HSE06 gives a P–Cl defect pair (P_{C}–Cl_{C}) in 4H-SiC (P63mc) (4H polytype, charge -1, spin 1/2, on the hexagonal site of C and the quasi-cubic site of C, about C1 symmetry, nucleus: Cl with 2 Si at 2.13 to 2.38 Å, part of the defect, 2.38 Å from the atom with the most spin) (remark: probably depends on the cell's size; the isotropic part lacks core polarization; in a test radical the isotropic part was over 25% off the all-electron value) a ³⁵Cl isotropic HFCC of 33.9 MHz and a ³⁵Cl dipolar hyperfine constant T (A∥ = a_iso + 2T) of 2.75 MHz.